First-principles data

Calculations on a complex of La replacing Hf and Y replacing Hf in monoclinic hafnium oxide (charge -1, spin 1/2, about C1 symmetry, nucleus: O with 3 Hf at 2.13 to 2.21 Å and 1 La at 2.43 Å, 4.44 Å from the atom with the most spin) with r2SCAN on HSE06 geometries (remark: this charge is never the stable one; in a test radical the isotropic part was over 25% off the all-electron value) yield a ¹⁷O Fermi contact term of -4.45 MHz and an anisotropic part b of the ¹⁷O hyperfine interaction (A∥ = a_iso + 2b) of -3.19 MHz.